formula & system & method & remark & Ga 2p binding energy relative to the average for gallium in the defect-free film [eV] \\
\hline
amorphous InGaZnO$_4$ cooled from the melt at 270 K/ps & Ga atom (with a share of the trapped electrons; neighbours O at 1.84, 1.91 and 1.95 Å; nearest metal Ga at 2.46 Å; 3.04 Å from the defect) at interstitial H (charge -1; as a hydroxyl; nearest metals Zn at 2.6 Å, In at 2.6 Å, In at 2.7 Å, Ga at 3.0 Å and In at 3.4 Å) & HSE06 ΔSCF on r2SCAN geometries & not checked against measurements; a learned potential made the glass; metals trap two of the electrons, and in HSE06 such forms are almost never as stable as charge +1; without the cell's charged background, about 0.2 eV higher per unit of positive charge & -0.28 \\